Task: estimate the PBEsol result for the (010) surface of YSc2PtGa3Ge2 (space group Amm2) (11.9 Å film).
Answer: surface energy γ 1.04 J/m²

Q: What does r2SCAN give for a neutral Zr-on-Hf antisite in Hf3Zr3NiSb2 (space group P31m) (27-atom cell, from the pure elements)?
A: The formation energy is -0.03 eV.

Q: What does r2SCAN give for Ge11C (space group C2)?
A: The V/N is 19.2 A^3/atom.

Task: estimate the sX-LDA result for SnRbCl2I (space group P-1) (remark: doubtful).
Answer: CBM effective mass 0.29 m0